Relaxed structures from a DFT study of Ce on Sc's site in ScAl7N8 (Cm)

They can include metastable forms and reference structures, such as a clean host or a free molecule. Learned potentials proposed many of the starting structures, and made any amorphous part.

A periodic cell (Al28CeN32Sc3, charge +1), relaxed in r2SCAN with forces of up to 0.15 eV/Å left:
64
Lattice="-5.0116 6.3218 5.4805 5.0116 6.3218 -5.4805 -5.0257 6.3218 -5.484" pbc="T T T"
Al 0.021 11.017 -8.178
N -0.649 9.462 -7.41
Al -2.528 9.47 -7.315
Al -2.445 12.644 -7.305
N -0.528 12.642 -7.331
N -2.813 6.321 -5.48
N 2.05 6.322 -5.463
N -3.048 9.464 -5.459
Sc 0.001 9.479 -5.496
N 2.062 9.499 -5.486
Sc -5.021 12.643 -5.488
N -2.951 12.643 -5.484
N -3.047 15.824 -5.458
Al 0.044 6.323 -5.446
Al -4.996 9.526 -5.449
Al -4.995 15.759 -5.449
N -0.535 7.815 -4.477
Al -2.407 7.907 -4.517
Al 2.499 7.954 -4.505
N -5.618 10.994 -4.491
Al -2.472 11.073 -4.549
N -0.593 11.146 -4.533
Al -2.471 14.213 -4.549
N -5.618 14.293 -4.491
N -5.654 8.082 -4.44
N -5.654 17.204 -4.441
Al 0.024 11.061 -2.793
N -3.082 4.727 -2.731
N 1.931 4.749 -2.697
Al 0.034 4.76 -2.709
Al -4.99 7.947 -2.697
N -3.081 7.915 -2.733
Al 0.034 7.883 -2.709
N 1.931 7.894 -2.696
Al -4.986 11.039 -2.743
N -3.089 11.032 -2.741
Al -4.986 14.247 -2.743
N -3.09 14.256 -2.742
N -0.693 12.643 -2.07
N -0.638 6.322 -1.932
N -5.659 9.502 -1.929
Al -7.388 12.643 -1.851
Al -2.575 12.645 -1.89
N -0.522 3.143 -1.815
Al -2.44 3.158 -1.826
Al -2.519 6.321 -1.84
Al -7.537 9.494 -1.834
Al -2.44 9.484 -1.827
N -0.522 9.502 -1.815
N -5.485 12.643 -1.825
Al -4.992 6.322 0.007
N -3.046 6.321 0.011
Sc -5.01 9.487 -0.013
N -2.95 9.466 -0.006
Ce -0.015 12.643 -0.032
Al -2.47 4.741 0.941
N -5.604 7.819 0.95
Al -2.471 7.902 0.94
Al -2.512 11.011 0.973
Al -7.417 11.058 0.965
N -5.545 11.151 1.003
Al -4.988 7.905 2.69
N -3.082 4.77 2.766
N -3.082 7.872 2.765

A periodic cell (Al28CeN32Sc3, charge -1, atomic moments summing to 1.4 μB), relaxed in r2SCAN with forces of up to 0.22 eV/Å left:
64
Lattice="-5.0116 6.3218 5.4805 5.0116 6.3218 -5.4805 -5.0257 6.3218 -5.484" pbc="T T T"
Al 0.018 11.061 -8.215
N -0.637 9.476 -7.415
Al -2.515 9.478 -7.318
Al -2.444 12.643 -7.291
N -0.54 12.643 -7.269
Al -0.034 6.321 -5.461
N 1.954 6.322 -5.467
Al -4.995 9.476 -5.453
N -3.024 9.485 -5.459
Sc -0.01 9.489 -5.496
N 2.041 9.5 -5.492
N -2.952 12.643 -5.467
Al -4.994 15.813 -5.453
N -3.023 15.801 -5.459
N -0.527 7.837 -4.469
Al -2.404 7.903 -4.528
Al 2.486 7.931 -4.516
N -5.61 10.988 -4.511
Al -2.461 11.079 -4.534
N -0.584 11.146 -4.51
Al -2.46 14.207 -4.534
N -5.609 14.3 -4.512
N -5.722 8.126 -4.408
N -5.723 17.161 -4.408
Al -4.986 11.026 -2.759
Al -4.986 14.262 -2.759
N -3.072 4.719 -2.731
Al 0.028 4.757 -2.71
N 1.918 4.757 -2.684
Al -4.994 7.905 -2.734
N -3.073 7.923 -2.731
Al 0.028 7.885 -2.71
N 1.918 7.887 -2.684
N -3.095 11.027 -2.738
Al 0.02 11.074 -2.749
N -3.095 14.258 -2.738
N -0.728 12.643 -2.107
Al -2.525 6.321 -1.852
N -0.646 6.321 -1.941
N -5.649 9.489 -1.934
Al -7.381 12.644 -1.862
N -5.48 12.644 -1.877
Al -2.566 12.643 -1.866
Al -2.443 3.158 -1.823
N -0.53 3.164 -1.822
Al -7.527 9.488 -1.837
Al -2.443 9.484 -1.823
N -0.531 9.478 -1.822
Al -4.986 6.321 0.04
N -3.039 6.322 0.009
Sc 0.005 6.322 -0.013
Sc -5.022 9.475 -0.015
N -2.971 9.465 -0.012
Ce -9.955 12.643 -0.008
N -7.645 12.643 -0.017
Al -2.463 4.728 0.932
Al -2.462 7.915 0.932
N -5.595 7.818 0.97
Al -2.527 11.034 0.964
Al -7.416 11.062 0.953
N -5.539 11.128 1.012
Al -4.991 7.89 2.731
N -3.068 4.762 2.751
N -3.068 7.882 2.751

A periodic cell (Al28CeN32Sc3, charge -3, atomic moments summing to 1.4 μB), relaxed in r2SCAN with forces of up to 0.16 eV/Å left:
64
Lattice="-5.0116 6.3218 5.4805 5.0116 6.3218 -5.4805 -5.0257 6.3218 -5.484" pbc="T T T"
Al -0.012 10.952 -8.233
N -0.646 9.41 -7.408
N -0.634 12.453 -7.384
Al -2.521 9.469 -7.324
Al -2.479 12.608 -7.305
Al -2.547 15.838 -7.297
Al -0.034 6.309 -5.458
N -2.958 9.528 -5.458
N 2.04 9.489 -5.469
Sc -0.02 9.57 -5.489
N -2.993 12.671 -5.475
Al -5.026 15.776 -5.469
N 1.969 6.329 -5.431
Al -4.96 9.4 -5.415
N -3.078 15.811 -5.445
Ce -4.928 6.379 -5.327
Al -2.367 7.923 -4.573
N -0.491 7.867 -4.504
Al 2.505 7.945 -4.461
N -5.571 10.951 -4.501
Al -2.428 11.138 -4.541
N -0.557 11.264 -4.537
Al -2.49 14.22 -4.494
N -5.591 14.271 -4.512
N -5.712 17.12 -4.437
N -5.714 8.135 -4.228
N -3.096 4.717 -2.75
N -3.026 7.907 -2.807
Al -4.979 11.048 -2.751
Al 0.004 11.128 -2.772
Al -4.989 14.227 -2.751
N 1.887 4.725 -2.702
Al 0.009 4.75 -2.734
Al 0.019 7.898 -2.729
N 1.895 7.893 -2.656
N -3.079 11.044 -2.732
N -3.113 14.25 -2.687
Al -4.986 7.928 -2.415
N -0.643 6.333 -1.977
N -0.706 12.607 -1.953
Al -2.525 6.331 -1.863
N -0.527 9.499 -1.851
N -5.737 9.645 -1.898
Al -7.39 12.646 -1.864
N -5.486 12.65 -1.876
Al -2.451 3.171 -1.805
N -0.567 3.227 -1.777
Al -2.448 9.464 -1.845
Al -2.544 12.639 -1.818
Al -4.944 6.568 -0.105
N -2.909 6.272 0.013
Sc -0.046 6.282 -0.031
Sc -4.976 9.321 -0.042
N -2.897 9.481 -0.024
N -7.626 12.63 -0.021
Al -2.456 7.901 0.903
Al -7.368 11.037 0.939
Al -2.429 4.705 0.954
Al -2.52 11.02 0.962
N -5.52 11.119 0.999
N -5.683 7.839 1.176
N -3.055 7.883 2.729
N -3.101 4.779 2.753
Al -4.995 7.893 2.884

A periodic cell (Al28CeN32Sc3, charge -2, atomic moments summing to 0.8 μB), relaxed in r2SCAN with forces of up to 0.29 eV/Å left:
64
Lattice="-5.0116 6.3218 5.4805 5.0116 6.3218 -5.4805 -5.0257 6.3218 -5.484" pbc="T T T"
Al 0.01 11.088 -8.213
N -0.627 9.487 -7.421
Al -2.506 9.489 -7.318
Al -2.447 12.648 -7.277
N -0.544 12.647 -7.222
Al -0.07 6.325 -5.476
N 1.922 6.326 -5.471
Al -4.972 9.414 -5.476
N -2.983 9.518 -5.457
Sc -0.036 9.506 -5.488
N 2.021 9.5 -5.494
N -2.943 12.647 -5.453
N -2.985 15.778 -5.457
Al -4.972 15.883 -5.478
N -0.536 7.841 -4.475
Al -2.42 7.913 -4.54
Al 2.458 7.925 -4.516
N -5.588 10.96 -4.535
Al -2.435 11.095 -4.519
N -0.556 11.162 -4.465
Al -2.436 14.2 -4.52
N -5.588 14.337 -4.535
N -5.76 8.101 -4.394
N -5.756 17.195 -4.392
Al -4.982 11.019 -2.777
Al -4.982 14.276 -2.776
N -3.08 4.727 -2.736
Al 0.017 4.769 -2.715
N 1.906 4.767 -2.677
Al -5.002 7.883 -2.736
N -3.081 7.924 -2.734
Al 0.016 7.881 -2.715
N 1.905 7.884 -2.676
N -3.092 11.032 -2.733
Al 0.038 11.067 -2.691
N -3.092 14.263 -2.734
N -0.73 12.652 -2.078
Al -2.526 6.325 -1.857
N -0.654 6.325 -1.942
N -5.637 9.485 -1.941
Al -7.371 12.646 -1.882
N -5.473 12.647 -1.906
Al -2.568 12.648 -1.854
Al -2.452 3.17 -1.821
N -0.549 3.201 -1.829
N -0.55 9.448 -1.831
Al -7.516 9.483 -1.837
Al -2.451 9.481 -1.823
N -3.018 6.325 0.01
Sc 0.013 6.326 -0.018
Sc -5.043 9.467 -0.009
N -2.986 9.474 -0.013
N -7.609 12.645 -0.034
Ce -9.914 12.65 -0.012
Al -4.963 6.326 0.077
Al -2.443 4.717 0.922
Al -2.442 7.932 0.922
Al -7.427 11.057 0.941
N -5.568 7.814 1.013
Al -2.55 11.05 0.965
N -5.544 11.13 1.006
N -3.042 4.757 2.738
N -3.043 7.892 2.739
Al -4.974 7.909 2.785

A periodic cell (Al28CeN32Sc3, charge -2, atomic moments summing to 1.8 μB), relaxed in r2SCAN with forces of up to 0.30 eV/Å left:
64
Lattice="-5.0116 6.3218 5.4805 5.0116 6.3218 -5.4805 -5.0257 6.3218 -5.484" pbc="T T T"
Al -0.006 11.06 -8.229
N -0.637 9.474 -7.419
Al -2.513 9.482 -7.327
Al -2.445 12.643 -7.284
N -0.538 12.643 -7.259
Al -0.219 6.321 -5.471
N 1.854 6.322 -5.466
Al -5.001 9.418 -5.469
N -3.016 9.497 -5.465
Sc -0.012 9.511 -5.487
N 2.035 9.492 -5.503
N -2.949 12.643 -5.46
N -3.016 15.79 -5.465
Al -5.001 15.869 -5.469
Al -2.397 7.921 -4.526
Al 2.461 7.895 -4.539
N -5.601 10.958 -4.539
Al -2.453 11.083 -4.521
N -0.576 11.16 -4.472
Al -2.453 14.204 -4.521
N -5.601 14.329 -4.539
N -0.513 7.886 -4.441
N -5.751 8.072 -4.425
N -5.751 17.214 -4.424
Al -4.989 11.021 -2.78
Al -4.989 14.266 -2.78
N -3.091 4.729 -2.728
Al 0.035 4.753 -2.698
N 1.921 4.766 -2.681
Al -5.017 7.905 -2.749
N -3.091 7.914 -2.728
Al 0.035 7.89 -2.698
N 1.921 7.877 -2.681
N -3.102 11.023 -2.738
Al 0.019 11.094 -2.68
N -3.102 14.263 -2.739
N -5.482 12.643 -1.953
N -0.771 12.643 -2.032
Al -2.525 6.322 -1.851
N -0.647 6.321 -1.935
N -5.648 9.491 -1.939
Al -7.394 12.643 -1.897
Al -2.454 3.162 -1.83
N -0.551 3.179 -1.825
Al -7.524 9.483 -1.846
Al -2.454 9.481 -1.83
N -0.552 9.463 -1.825
Al -2.597 12.643 -1.825
N -3.028 6.322 0.012
Sc 0.006 6.321 -0.005
Sc -5.024 9.454 -0.007
N -2.977 9.473 -0.023
Ce -9.738 12.643 -0.007
N -7.368 12.643 -0.029
Al -4.979 6.322 0.059
Al -2.453 4.709 0.92
Al -2.453 7.934 0.92
Al -2.55 11.069 0.942
N -5.587 7.804 1.008
Al -7.408 11.044 0.955
N -5.525 11.079 1.039
N -3.058 4.74 2.723
N -3.058 7.903 2.723
Al -4.992 7.87 2.801

A periodic cell (Al28CeN32Sc3, atomic moments summing to 0.8 μB), relaxed in r2SCAN with forces of up to 0.16 eV/Å left:
64
Lattice="-5.0116 6.3218 5.4805 5.0116 6.3218 -5.4805 -5.0257 6.3218 -5.484" pbc="T T T"
Al 0.014 11.019 -8.186
N -0.646 9.458 -7.401
Al -2.524 9.473 -7.312
Al -2.438 12.648 -7.301
N -0.524 12.647 -7.316
N -2.696 6.326 -5.483
N 2.001 6.326 -5.462
N -3.044 9.471 -5.456
Sc 0.005 9.485 -5.49
N 2.059 9.506 -5.489
Sc -5.017 12.648 -5.491
N -2.947 12.647 -5.48
N -3.043 15.825 -5.456
Al 0.013 6.326 -5.448
Al -5.004 9.518 -5.444
Al -5.003 15.777 -5.445
N -0.521 7.831 -4.466
Al -2.39 7.911 -4.52
Al 2.504 7.948 -4.512
N -5.616 11.005 -4.495
Al -2.47 11.077 -4.543
N -0.592 11.15 -4.53
Al -2.47 14.218 -4.544
N -5.616 14.29 -4.495
N -5.68 8.123 -4.415
N -5.68 17.171 -4.415
Al 0.016 11.075 -2.776
N -3.081 4.733 -2.735
Al 0.04 4.761 -2.705
N 1.933 4.755 -2.69
N -3.081 7.918 -2.734
Al 0.041 7.889 -2.705
N 1.933 7.897 -2.69
Al -4.998 7.954 -2.706
Al -4.982 11.043 -2.748
N -3.09 11.031 -2.74
Al -4.983 14.251 -2.747
N -3.09 14.264 -2.74
N -0.714 12.647 -2.104
N -0.639 6.326 -1.936
N -5.656 9.515 -1.92
Al -7.38 12.647 -1.852
Al -2.566 12.648 -1.878
Al -2.441 3.166 -1.827
N -0.525 3.159 -1.818
Al -2.519 6.325 -1.842
Al -7.534 9.5 -1.831
Al -2.44 9.486 -1.826
N -0.524 9.492 -1.819
N -5.481 12.647 -1.845
Al -4.991 6.326 0.016
N -3.044 6.326 0.01
Sc -5.006 9.487 -0.009
N -2.953 9.467 -0.009
Ce -9.995 12.647 -0.023
Al -2.468 4.743 0.94
Al -2.468 7.909 0.941
N -5.604 7.823 0.95
Al -2.508 11.025 0.969
Al -7.403 11.064 0.96
N -5.533 11.142 1.014
Al -4.996 7.898 2.705
N -3.078 4.772 2.76
N -3.079 7.878 2.761

A periodic cell (Al28CeN32Sc3, charge +2, atomic moments summing to 0.8 μB), relaxed in r2SCAN with forces of up to 0.27 eV/Å left:
64
Lattice="-5.0116 6.3218 5.4805 5.0116 6.3218 -5.4805 -5.0257 6.3218 -5.484" pbc="T T T"
Al 0.039 11.041 -8.17
N -0.642 9.482 -7.417
Al -2.517 9.481 -7.308
Al -2.447 12.643 -7.294
N -0.529 12.643 -7.314
N -2.9 6.322 -5.458
N 2.059 6.322 -5.474
N -3.04 9.462 -5.457
Sc -0.003 9.469 -5.498
N 2.068 9.481 -5.47
Sc -5.029 12.643 -5.471
N -2.957 12.643 -5.474
N -3.039 15.824 -5.457
Al 0.039 6.321 -5.435
Al -4.973 9.517 -5.449
Al -4.972 15.769 -5.449
N -0.554 7.81 -4.476
Al -2.433 7.904 -4.503
Al 2.508 7.94 -4.497
N -5.613 8.011 -4.453
N -5.615 10.967 -4.488
Al -2.483 11.071 -4.549
N -0.597 11.15 -4.529
Al -2.482 14.216 -4.549
N -5.615 14.319 -4.488
N -5.613 17.276 -4.454
Al 0.054 11.005 -2.82
N -3.071 4.726 -2.71
Al 0.035 4.766 -2.708
N 1.935 4.752 -2.7
Al -4.972 7.923 -2.69
N -3.07 7.917 -2.711
Al 0.035 7.876 -2.708
N 1.935 7.891 -2.699
Al -4.993 11.025 -2.74
N -3.095 11.027 -2.739
Al -4.994 14.262 -2.74
N -3.095 14.259 -2.739
N -0.725 12.643 -2.195
N -0.625 6.321 -1.919
N -5.653 9.483 -1.937
Al -2.65 12.643 -1.905
N -0.519 3.134 -1.807
Al -2.44 3.157 -1.816
Al -2.504 6.322 -1.827
Al -7.528 9.484 -1.828
Al -2.439 9.486 -1.816
N -0.518 9.509 -1.807
Al -7.394 12.643 -1.842
N -5.493 12.643 -1.814
Ce -0.066 12.643 -0.151
Al -4.98 6.321 0.008
N -3.037 6.321 0.023
Sc -5.015 9.496 -0.018
N -2.943 9.484 0.011
Al -2.464 4.735 0.941
Al -2.464 7.908 0.941
N -5.608 7.815 0.952
Al -2.504 11.025 0.983
Al -7.445 11.061 0.978
N -5.566 11.155 1.004
Al -4.957 7.959 2.661
N -3.074 4.768 2.775
N -3.074 7.874 2.775

A periodic cell (Al28CeN32Sc3, charge -2, atomic moments summing to 1.7 μB), relaxed in r2SCAN with forces of up to 0.21 eV/Å left:
64
Lattice="-5.0116 6.3218 5.4805 5.0116 6.3218 -5.4805 -5.0257 6.3218 -5.484" pbc="T T T"
Al 0.043 11.013 -8.169
N -0.632 9.447 -7.374
Al -2.406 12.647 -7.369
Al -2.508 9.481 -7.321
N -0.494 12.648 -7.292
N -2.831 6.326 -5.477
Al -0.026 6.326 -5.457
Sc 0.012 9.449 -5.466
Al -4.971 9.519 -5.458
N -3.018 9.497 -5.467
N 2.065 9.489 -5.474
Sc -4.97 12.647 -5.514
N -2.899 12.647 -5.51
Al -4.971 15.776 -5.458
N -3.018 15.798 -5.467
N -0.596 7.812 -4.462
Al -2.469 7.893 -4.526
Al 2.575 7.894 -4.525
N -5.602 11.03 -4.514
Al -2.441 11.084 -4.547
N -0.565 11.134 -4.529
Al -2.44 14.211 -4.548
N -5.602 14.265 -4.514
N -5.621 8.221 -4.359
N -5.621 17.073 -4.359
N -3.106 11.042 -2.761
Al -4.999 11.054 -2.751
Al 0.04 11.07 -2.753
Al -4.999 14.241 -2.751
N -3.106 14.253 -2.761
N -3.063 4.717 -2.698
N 1.918 4.744 -2.701
Al 0.027 4.769 -2.725
N -3.063 7.934 -2.698
Al 0.027 7.882 -2.725
N 1.918 7.907 -2.701
Al -4.968 7.96 -2.689
N -0.698 12.647 -2.188
N -0.638 6.326 -1.936
N -5.644 9.527 -1.894
N -5.548 12.648 -1.85
Al -2.533 12.648 -1.862
Al -2.426 3.126 -1.805
N -0.517 3.179 -1.827
Al -2.513 6.326 -1.832
Al -7.519 9.492 -1.841
Al -2.426 9.526 -1.805
N -0.517 9.472 -1.828
Al -7.451 12.647 -1.823
Al -4.979 6.326 0.036
N -3.037 6.326 0.019
Sc -5 9.524 0.014
N -2.946 9.483 0.007
N -3.129 12.647 -0.013
Ce -0.195 12.647 -0.006
Al -2.452 4.731 0.933
Al -2.452 7.92 0.933
N -5.577 7.839 0.952
Al -7.481 11.08 0.955
Al -2.437 11.079 0.956
N -5.608 11.161 1.018
N -3.058 4.756 2.744
Al -4.971 7.903 2.728
N -3.058 7.895 2.744

A periodic cell (Al28CeN32Sc3, charge -2, atomic moments summing to 1.9 μB), relaxed in r2SCAN with forces of up to 0.13 eV/Å left:
64
Lattice="-5.0116 6.3218 5.4805 5.0116 6.3218 -5.4805 -5.0257 6.3218 -5.484" pbc="T T T"
Al -0.005 11.007 -8.21
N -0.643 9.441 -7.402
Al -2.522 9.476 -7.315
Al -2.461 12.63 -7.29
N -0.58 12.563 -7.317
Al -2.546 15.832 -7.298
Al -0.045 6.31 -5.454
N -2.987 9.51 -5.45
Sc -0.011 9.528 -5.485
N 2.045 9.493 -5.471
N -2.972 12.661 -5.464
N 1.96 6.328 -5.44
Ce -4.923 6.357 -5.424
Al -4.978 9.41 -5.439
Al -5.018 15.791 -5.446
N -3.061 15.81 -5.441
Al -2.379 7.917 -4.549
N -0.505 7.853 -4.476
Al 2.501 7.935 -4.478
N -5.593 10.956 -4.512
Al -2.443 11.111 -4.532
N -0.566 11.21 -4.532
Al -2.479 14.217 -4.5
N -5.593 14.277 -4.507
N -5.713 17.15 -4.414
N -5.709 8.112 -4.295
N -3.054 7.908 -2.77
Al -4.989 11.04 -2.757
Al 0.003 11.104 -2.767
N -3.091 4.726 -2.736
N 1.909 4.748 -2.686
Al 0.024 4.757 -2.722
Al 0.028 7.895 -2.71
N 1.907 7.893 -2.66
N -3.093 11.031 -2.732
Al -4.987 14.244 -2.748
N -3.106 14.258 -2.7
Al -4.995 7.948 -2.554
N -0.643 6.331 -1.954
N -0.73 12.61 -2.02
Al -2.519 6.323 -1.853
N -5.716 9.585 -1.913
N -5.484 12.647 -1.877
Al -7.385 12.655 -1.858
Al -2.451 3.173 -1.809
N -0.561 3.213 -1.803
Al -2.443 9.472 -1.831
N -0.524 9.496 -1.829
Al -2.565 12.637 -1.832
N -2.98 6.301 0.016
Sc -0.014 6.293 -0.019
Al -4.957 6.45 -0.014
Sc -4.982 9.366 -0.034
N -2.91 9.476 -0.014
N -7.614 12.633 -0.009
Al -2.449 7.913 0.923
Al -2.448 4.718 0.951
Al -7.375 11.044 0.954
Al -2.519 11.03 0.966
N -5.513 11.106 1.004
N -5.647 7.816 1.1
N -3.057 7.888 2.737
N -3.096 4.781 2.762
Al -4.996 7.888 2.843

A periodic cell (Al28CeN32Sc3, charge -2, atomic moments summing to 0.4 μB), relaxed in r2SCAN with forces of up to 0.24 eV/Å left:
64
Lattice="-5.0116 6.3218 5.4805 5.0116 6.3218 -5.4805 -5.0257 6.3218 -5.484" pbc="T T T"
Al -0.012 10.998 -8.185
N -0.644 9.439 -7.385
Al -2.522 9.468 -7.309
Al -2.462 12.628 -7.289
N -0.578 12.564 -7.309
Al -2.543 15.833 -7.305
Al -0.039 6.308 -5.461
Sc -0.006 9.529 -5.465
N 2.052 9.496 -5.478
N -2.968 12.653 -5.464
Al -5.001 15.83 -5.475
Ce -4.957 6.339 -5.422
N 1.965 6.326 -5.438
Al -4.979 9.434 -5.44
N -2.994 9.498 -5.445
N -3.039 15.8 -5.445
N -0.508 7.842 -4.483
Al -2.379 7.912 -4.54
Al 2.508 7.938 -4.486
N -5.589 10.971 -4.516
Al -2.441 11.106 -4.524
N -0.561 11.207 -4.5
Al -2.478 14.211 -4.501
N -5.588 14.308 -4.516
N -5.712 17.167 -4.393
N -5.69 8.105 -4.316
N -3.058 7.905 -2.766
Al -4.991 11.041 -2.759
Al -4.994 14.249 -2.752
N -3.1 4.728 -2.743
N 1.907 4.741 -2.681
Al 0.022 4.754 -2.725
Al 0.029 7.879 -2.719
N 1.913 7.889 -2.669
N -3.095 11.032 -2.728
Al 0.02 11.101 -2.714
N -3.113 14.26 -2.705
Al -4.991 7.946 -2.557
N -0.645 6.321 -1.954
N -0.739 12.631 -2.008
Al -2.521 6.324 -1.855
N -5.711 9.578 -1.924
Al -7.387 12.645 -1.864
N -5.487 12.648 -1.878
Al -2.449 3.17 -1.817
N -0.557 3.211 -1.801
Al -2.445 9.467 -1.832
N -0.538 9.461 -1.849
Al -2.573 12.644 -1.834
N -2.978 6.308 0.01
Sc -0.011 6.314 -0.019
Al -4.955 6.442 0.001
Sc -4.989 9.366 -0.036
N -2.914 9.484 -0.012
N -7.653 12.639 -0.012
Al -2.444 4.725 0.941
Al -2.446 7.92 0.919
Al -7.383 11.04 0.944
Al -2.526 11.029 0.973
N -5.52 11.112 1.001
N -5.645 7.815 1.099
N -3.075 4.775 2.741
N -3.051 7.886 2.736
Al -4.991 7.894 2.838

A periodic cell (Al56CeN64Sc7, charge +1), relaxed in r2SCAN:
128
Lattice="-10.0372 -6.3218 -0.0035 10.0372 -6.3218 0.0035 0.0141 -6.3218 10.9645" pbc="T T T"
N 1.987 -9.492 0.019
Al 0.038 -9.432 0.033
Al -4.972 -6.322 0.027
N -3.026 -6.322 0.011
N 2.082 -6.322 0.001
Al 5.062 -6.322 0.028
N 7.063 -6.322 0.013
Al 0.038 -3.213 0.034
N 1.987 -3.152 0.019
Al -2.469 -7.907 0.947
Al 2.567 -7.884 0.95
Al -2.469 -4.736 0.947
Al 2.614 -11.053 0.966
Al -2.511 -11.011 0.968
N -0.622 -10.888 1.038
N -0.584 -7.977 0.993
Al 7.526 -7.954 0.972
Al -7.423 -7.912 0.962
N -5.563 -7.818 0.993
N 4.455 -7.807 0.987
N -5.563 -4.825 0.993
Al 2.567 -4.76 0.95
N 4.455 -4.836 0.987
N -0.584 -4.668 0.994
N -0.622 -1.756 1.038
N 1.939 -11.052 2.75
N -8.098 -7.913 2.746
Al -4.992 -11.08 2.754
N -3.085 -11.075 2.767
Al 0.035 -11.02 2.79
Al -10.002 -7.945 2.786
Al -4.968 -7.885 2.756
N -3.067 -7.887 2.76
Al 0.036 -7.912 2.751
N 1.946 -7.917 2.755
Al 5.045 -7.885 2.758
N 6.952 -7.891 2.771
Al -4.968 -4.758 2.756
N -3.067 -4.757 2.76
Al 0.036 -4.731 2.751
N 1.946 -4.726 2.755
N -5.642 -6.322 3.538
N 4.391 -6.321 3.548
Al 2.517 -12.643 3.645
Al -2.51 -9.477 3.649
N -0.625 -9.469 3.556
Al 2.511 -6.322 3.646
N -0.626 -3.175 3.556
Al -2.443 -12.644 3.66
N -0.518 -12.643 3.651
Al -7.448 -9.486 3.656
N -5.537 -9.481 3.66
Al 2.589 -9.479 3.66
N 4.501 -9.484 3.664
Al 7.527 -9.488 3.653
Al -2.428 -6.322 3.659
N -0.513 -6.322 3.66
Sc 0.009 -15.799 5.478
N -2.938 -12.644 5.481
Al 0.043 -12.644 5.517
N 1.992 -12.643 5.496
Sc 5.016 -12.643 5.48
N -7.96 -9.485 5.478
Al -4.981 -9.482 5.508
N -3.03 -9.489 5.496
Sc 0.009 -9.489 5.478
N 2.077 -9.48 5.481
Al 5.056 -9.483 5.511
N 7.007 -9.477 5.5
N -2.949 -6.322 5.478
Al 0.04 -6.322 5.495
N 1.991 -6.322 5.502
Sc 5.026 -6.321 5.482
Al -2.454 -14.209 6.425
Al 2.559 -14.239 6.425
Al -7.472 -11.051 6.419
Al -2.454 -11.078 6.425
Al 7.568 -11.072 6.415
Al 2.559 -11.048 6.425
Al -2.469 -7.893 6.411
Al 2.565 -7.914 6.423
N -0.584 -7.814 6.439
N -0.584 -4.83 6.439
N -0.57 -14.131 6.473
N -0.57 -11.157 6.472
N -5.592 -10.97 6.468
N 4.438 -10.969 6.468
N -5.599 -7.995 6.464
N 4.445 -7.994 6.472
Al -4.959 -14.247 8.219
N -3.057 -14.241 8.235
Al 0.045 -14.201 8.229
N 1.952 -14.211 8.241
N -8.098 -11.089 8.243
Al 0.045 -11.087 8.229
N 1.952 -11.077 8.241
Al -4.959 -11.04 8.219
N -3.057 -11.047 8.235
Al 5.046 -11.035 8.222
N 6.952 -11.036 8.228
Al -4.991 -7.93 8.218
N -3.085 -7.931 8.224
Al 0.036 -7.91 8.17
N 1.939 -7.876 8.247
Al 0.036 -4.735 8.17
N -0.681 -6.322 8.897
N -0.612 -12.644 9.028
N -5.641 -9.491 9.019
N 4.396 -9.474 9.023
Al -2.432 -15.804 9.134
Al 2.518 -15.807 9.121
Al -7.379 -12.643 9.104
N -5.49 -12.643 9.13
Al -2.496 -12.644 9.12
Al 2.598 -12.644 9.142
N 4.525 -12.644 9.147
Al 7.47 -12.644 9.071
Al -2.433 -9.484 9.134
Al 2.518 -9.481 9.121
N -0.507 -15.821 9.15
N -0.508 -9.467 9.151
Sc -5.004 -9.481 10.948
Ce 0 -6.322 10.925
N -2.941 -15.794 10.956
N -7.824 -12.644 10.96
Sc 0.02 -12.644 10.959
N -2.941 -9.493 10.956
Sc 5.033 -9.484 10.951
